DFT results

1. gas-phase reaction PH2Me → PH2 + Me: CCSD(T)//PBE0-D3(BJ) enthalpy of bond dissociation at 298 K 294.0 kJ/mol
2. a-Ga-Zn-O (cation ratio Ga:Zn = 1:5), O atom (neighbours Zn at 1.97 Å (which has 4 O), Zn at 1.98 Å (4 O), Zn at 2.02 Å (4 O), Zn at 2.05 Å (4 O); 2.67 Å from the defect) at interstitial H (charge 0; as H on metal; nearest metals Zn at 1.7 Å, Zn at 1.8 Å, Zn at 3.0 Å, Zn at 3.2 Å and Zn at 3.3 Å): LAK on r2SCAN geometries (remark: a learned potential made the glass; this form is never the stable one in HSE06) s-like net spin within the atom's PAW radius 0.003 electrons, p component of the local spin magnetization in the PAW sphere 0.073 electrons